## clean (100) surface of MgO, surface Mg atom (bonded to 5 O; 2.2 Å below the adsorbate-free surface's top heavy atom) beside reacted NF3 (split into FN (on Mg and O) and 2 × F (on Mg)), coverage 0.71 per nm²
r2SCAN+rVV10 results
remark: other products may be lower
shortest Mg-O bond distance: 2.00 Å
maximum bond distance r_max(Mg–O): 2.07 Å